Computed values

DFT-HSE06 predicts that Mo4AlGeC2 (P-6m2) has a C33 of 375.8 GPa, a C44 of 121.9 GPa, an isotropic Poisson ratio (VRH) of 0.284, a polycrystalline longitudinal sound velocity of 6.784 km/s, a shear sound speed (polycrystalline) of 3.725 km/s and a Debye temperature ΘD from the average sound velocity of 524.8 K.
DFT-PBEsol predicts that La2Rh4CoBi3 (P-4m2) has a C33 of 166.7 GPa, a C44 of 30.27 GPa, a largest on-site spin moment of 1.846 μ_B, an isotropic Poisson ratio (VRH) of 0.391, a polycrystalline longitudinal sound velocity of 3.827 km/s and a shear sound speed (polycrystalline) of 1.619 km/s.
DFT-r2SCAN predicts that Ni5GaP (P4/mmm) has a C33 of 319.0 GPa, a C44 of 110.9 GPa, an isotropic Poisson ratio (VRH) of 0.293, a polycrystalline longitudinal sound velocity of 6.398 km/s, a shear sound speed (polycrystalline) of 3.464 km/s and a Debye temperature ΘD from the average sound velocity of 513.6 K.
DFT-PBEsol predicts that PbB2Se4 (I422) has a C33 of 132.8 GPa, a C44 of 23.33 GPa, an isotropic Poisson ratio (VRH) of 0.273, a polycrystalline longitudinal sound velocity of 3.612 km/s, a shear sound speed (polycrystalline) of 2.018 km/s and a Debye temperature ΘD from the average sound velocity of 240.7 K.
DFT-PBEsol gives Na3InCl6 (R-3) a C33 of 37.40 GPa, a C44 of 11.84 GPa, an isotropic Poisson ratio (VRH) of 0.315, a polycrystalline longitudinal sound velocity of 3.718 km/s, a shear sound speed (polycrystalline) of 1.933 km/s and a Debye temperature ΘD from the average sound velocity of 220.2 K.
DFT-PBEsol predicts that NaLuSe2 (R-3m) has a C33 of 63.10 GPa, a C44 of 25.01 GPa, an isotropic Poisson ratio (VRH) of 0.230, a polycrystalline longitudinal sound velocity of 3.636 km/s, a shear sound speed (polycrystalline) of 2.153 km/s and a Debye temperature ΘD from the average sound velocity of 245.9 K.
r2SCAN+D3(BJ) predicts that SiAs (silicon arsenide) (R3m) (same cell size and shape as SiP) has a C33 of 69.68 GPa, a C44 of 16.85 GPa and an isotropic Poisson ratio (VRH) of 0.261.
DFT-HSE06 predicts that CuCd2ScTe4 (I-42m) (on the lattice of CuCd2GaTe4) has a C33 of 60.40 GPa, a C44 of 15.01 GPa, an isotropic Poisson ratio (VRH) of 0.405, a polycrystalline longitudinal sound velocity of 3.472 km/s, a shear sound speed (polycrystalline) of 1.390 km/s and a Debye temperature ΘD from the average sound velocity of 148.7 K.
DFT-r2SCAN predicts that Ca7Sb3O2 (I4/mmm) has a C33 of 53.57 GPa, a C44 of 35.75 GPa, an isotropic Poisson ratio (VRH) of 0.258, a polycrystalline longitudinal sound velocity of 4.875 km/s, a shear sound speed (polycrystalline) of 2.784 km/s and a Debye temperature ΘD from the average sound velocity of 318.2 K.
r2SCAN+rVV10 predicts that PbNi2Br6 (P-31m) has a C33 of 23.57 GPa, a C44 of 1.90 GPa, a largest on-site spin moment of 1.553 μ_B and an isotropic Poisson ratio (VRH) of 0.340.
DFT-r2SCAN gives CdZrN2 (I4_1/amd) a C33 of 193.3 GPa, a C44 of 104.5 GPa, a shear sound speed (polycrystalline) of 3.476 km/s and a Debye temperature ΘD from the average sound velocity of 490.9 K.
DFT-PBEsol predicts that Al3PAs2 (P-3m1) has a C33 of 131.0 GPa, a C44 of 50.03 GPa, an isotropic Poisson ratio (VRH) of 0.320, a polycrystalline longitudinal sound velocity of 5.948 km/s, a shear sound speed (polycrystalline) of 3.063 km/s and a Debye temperature ΘD from the average sound velocity of 394.3 K.